We ran PBE on Tl [P63/mmc] (at 4.5 GPa) (remark: doubtful: the k-mesh, or the interpolation on it, may be too coarse) and found that its lattice constant a is 3.448 Å, its lattice constant c is 5.355 Å, its mean distance to the nearest neighbour is 3.336 Å, its shortest distance from Tl to its first shell of neighbours is 3.336 Å and its longest distance from Tl to its first shell of neighbours is 3.448 Å. In experiments on Tl (hcp, P63/mmc) at ambient pressure, a = 3.46, c = 5.52 Å (298 K). We ran PBEsol on chalcopyrite magnesium silicon nitride (+3% [110] uniaxial strain) and found that its lattice constant a is 4.689 Å, its lattice constant c is 7.762 Å, its density is 3.130 g/cm³, its mean distance to the nearest neighbour is 1.843 Å, its shortest distance from Mg to its first shell of neighbours is 2.107 Å and its longest distance from Mg to its first shell of neighbours is 2.122 Å. In the lab, unstrained MgSiN2 (Pna21) shows a density of 3.12 g/cm³ (X-ray density, X-ray powder diffraction). We ran PBE on Sn2Rb2H5Br [P4/mmm] (under an applied pressure of 4 GPa) and found that its lattice constant a is 4.388 Å, its lattice constant c is 9.995 Å, its density is 4.256 g/cm³, its mean distance to the nearest neighbour is 2.388 Å, its shortest distance from Sn to its first shell of neighbours is 2.015 Å and its longest distance from Sn to its first shell of neighbours is 2.194 Å. We ran r2SCAN on ZrCo6Ge3Si3 [P-6m2] (+0.8% biaxial strain in the (0001) plane) and found that its lattice constant a is 4.984 Å, its lattice constant c is 7.568 Å, its density is 7.620 g/cm³, its mean distance to the nearest neighbour is 2.376 Å, its shortest distance from Ge to its first shell of neighbours is 2.352 Å and its longest distance from Ge to its first shell of neighbours is 2.416 Å.